Calculated properties

Q: What does r2SCAN+rVV10 give for the (101) surface of BiInTe3 (space group P21/m)?
A: The ionization energy is 5.0 eV.

Q: What does r2SCAN give for the tetragonal Cd₂SiTe₄ (101) surface (space group I-42m)?
A: The ionization energy is 5.5 eV.